First-principles data

Q: What does LAK give for VTa₂N₃ (space group R32, #155)?
A: The density of states N(E) averaged over approximately EF ± 0.2 eV is 0.037 states/eV per atom.

Q: What does TM give for TiNbMoAl (space group P4mm) (+3.6% shear strain between [001] and [110])?
A: The density of states N(E) averaged over approximately EF ± 0.2 eV is 0.502 states/eV per atom, the mean Fermi velocity ⟨vF⟩ is 2.864 10⁵ m/s, the strain energy is 5.606 meV atom⁻¹ and the shear stress is 3.014 GPa.

Task: estimate the DFT (PBEsol) result for TiGaAl (space group P6̄m2, #187).
Answer: density of states N(E) averaged over approximately EF ± 0.2 eV 0.975 states/eV per atom, mean Fermi velocity ⟨vF⟩ 2.537 10⁵ m/s, polarization-averaged intraband plasma energy 3.968 eV, Drude ħω_p (ab-plane component) 3.522 eV, ħω_p,c 4.735 eV and directionally averaged resistivity–mean free path product 11.39 10⁻¹⁶ Ω m²

Task: estimate the DFT (PBEsol) result for AgAl4 (space group R-3m) (on the lattice of CoAl4).
Answer: density of states N(E) averaged over approximately EF ± 0.2 eV 0.321 states/eV per atom

Q: What does optB88-vdW give for HfTi2Ga (space group P4/mmm)?
A: The density of states N(E) averaged over approximately EF ± 0.2 eV is 0.934 states/eV per atom.

Q: What does OFR2 give for Hf2CSn MAX phase (space group P63/mmc) (+6.75% shear strain between [1-100] and [0001])?
A: The density of states N(E) averaged over approximately EF ± 0.2 eV is 0.384 states/eV per atom.

Task: estimate the r²SCAN+SOC result for V₆RhNi (space group Pm3̄, #200).
Answer: density of states N(E) averaged over approximately EF ± 0.2 eV 1.000 states/eV per atom

Task: estimate the revTPSS result for Ti₆C (space group Cmmm, #65) (using the Ti₆O cell parameters).
Answer: density of states N(E) averaged over approximately EF ± 0.2 eV 0.790 states/eV per atom

Q: What does HSE06 hybrid DFT give for Pt₂CuAl₅ (space group Pm, #6)?
A: The density of states N(E) averaged over approximately EF ± 0.2 eV is 0.247 states/eV per atom.

Task: estimate the HSE06 hybrid DFT result for TaWSi₂As₂ (space group P4mm, #99).
Answer: density of states N(E) averaged over approximately EF ± 0.2 eV 0.184 states/eV per atom

Q: What does TPSS give for manganese aluminum (MnAl) (space group Pm3̄m, #221) ((111) in-plane biaxial strain of +2%, no out-of-plane cell relaxation)?
A: The density of states N(E) averaged over approximately EF ± 0.2 eV is 0.648 states/eV per atom, the mean Fermi velocity ⟨vF⟩ is 4.567 10⁵ m/s, the spin polarisation in the vicinity of the Fermi level is -46.69 % and the largest local spin magnetic moment μ_spin is 3.218 μ_B.
In the lab, unstrained MnAl (τ, P4/mmm) shows an ordered moment of 1.94 μB (for Mn).

Task: estimate the HSE06 hybrid DFT result for ZrHfNiSi₃ (space group Amm2, #38).
Answer: density of states N(E) averaged over approximately EF ± 0.2 eV 0.406 states/eV per atom